{"formula": "SnAuPtMg₂Sb", "sg": "No. 160", "case": "wavelength: 633, thickness: 10", "xc": "DFT (PBEsol)", "redness a* less yellowness b*": 22}
{"formula": "calcium neodymium scandium telluride (CaNd₃Sc₄Te₈)", "sg": "No. 166", "xc": "DFT (r2SCAN)", "redness a* less yellowness b*": 41}
{"formula": "magnesium titanium tantalum nitride (MgTi₂TaN₄)", "sg": "No. 123", "xc": "DFT (r2SCAN)", "redness a* less yellowness b*": -12}
{"formula": "MgNiSn intermetallic", "sg": "No. 216", "xc": "DFT (r2SCAN)", "redness a* less yellowness b*": -8.0}
{"formula": "PdCu4Cd4In", "sg": "R3m", "xc": "DFT (r2SCAN)", "redness a* less yellowness b*": 10}
{"formula": "platinum germanide (PtGe₄)", "sg": "No. 68", "xc": "DFT (r2SCAN)", "redness a* less yellowness b*": 4.0}
{"formula": "MgCuSn", "sg": "P-6m2", "xc": "DFT (r2SCAN)", "redness a* less yellowness b*": -1.0}
{"formula": "ordered Mg₀.₂Cd₀.₈Cu", "sg": "No. 123", "xc": "DFT (r2SCAN)", "redness a* less yellowness b*": 11}
{"formula": "NiCu₃Ga₄Al₄ intermetallic", "sg": "No. 121", "xc": "DFT (r2SCAN)", "redness a* less yellowness b*": 37}
{"formula": "indium oxide (In₉O₈)", "sg": "No. 225", "xc": "DFT (r2SCAN)", "redness a* less yellowness b*": 17}
{"formula": "Cu₉Zn₇Ga₂ intermetallic", "sg": "No. 162", "xc": "DFT (r2SCAN)", "redness a* less yellowness b*": 5.0}
{"formula": "lithium magnesium platinum telluride (Li₃MgPt₄Te₄)", "sg": "No. 215", "xc": "r2SCAN+rVV10", "redness a* less yellowness b*": -2.0}